Calculated properties

MgCaCl₄ (P2/m, #10)
functional: DFT (LDA)
remark: doubtful: it includes the strain energy of another functional's geometry
formation energy: -2.33 eV/atom

RhPtAl₂ (P4/mmm, #123)
functional: r2SCAN+rVV10
remark: doubtful: it includes the strain energy of another functional's geometry
formation energy: -1.07 eV/atom

Al₇P₆As (Cm, #8)
functional: r2SCAN+D3(BJ)-ATM
formation energy: -0.71 eV/atom

alpha-quartz SiO₂
functional: WC
formation energy: -2.77 eV/atom
experimental value: formation enthalpy = -910.94 kJ/mol (alpha quartz)

Ge₂BiSb₃S₈ (C222, #21)
functional: DFT-PBE
formation energy: -0.16 eV/atom

Ga₂NP (P-3m1, #164)
functional: rVV10
formation energy: 0.35 eV/atom

TiNbSi₄ (Amm2, #38)
functional: DFT-PBEsol
remark: doubtful: it includes the strain energy of another functional's geometry
formation energy: -0.58 eV/atom

CoAuSn₈ (C222, #21)
functional: DFT-PBEsol
formation energy: -0.13 eV/atom

HfZrAs₃Se (P4mm, #99)
functional: DFT (LDA)
formation energy: -0.99 eV/atom

Ag₆AlBi (Pmm2, #25)
functional: PET-MAD-S 1.6 (machine-learned potential)
formation energy: 0.06 eV/atom

Mg2Cd3O5 (Imm2)
functional: r2SCAN+rVV10
remark: doubtful: it includes the strain energy of another functional's geometry
formation energy: -1.88 eV/atom

Li4Cr5O12 (P-3)
functional: PBE+U
formation energy: -2.09 eV/atom

zinc-blende CdTe (F-43m, #216)
functional: DFT-PBE
formation energy: -0.46 eV/atom
experimental value: formation enthalpy = -92.5 kJ/mol (single crystal, 298 K)

La₅LuO₉ (P3m1, #156)
functional: r2SCAN+rVV10
remark: doubtful: it includes the strain energy of another functional's geometry
formation energy: -3.79 eV/atom

Zn₄SSeTe₂ (R3m, #160)
functional: MACE-MPA-0 (machine-learned potential)
formation energy: -0.58 eV/atom

Cu₂AlGaO₄ (P-3m1, #164)
functional: DFT-r2SCAN
formation energy: -1.87 eV/atom